Computed values

r2SCAN+rVV10 gives the antipolar Pbca phase of Hf0.5Zr0.5O2 with Ga substituted on 6.25% of the cation sites and 1.56% of the O sites vacant for charge compensation (on a (001) polar-phase template at +3% epitaxial strain, in its own energetically favored orientation, one Hf15Zr15Ga2O63 quasirandom configuration) an effective coordination number of gallium of 4.8, a mean interatomic distance from Ga to its bonded neighbors of 1.989 Å, an effective coordination number of hafnium of 6.8, a mean interatomic distance from Hf to its bonded neighbors of 2.152 Å, an effective coordination number of zirconium of 6.6 and a mean interatomic distance from Zr to its bonded neighbors of 2.160 Å.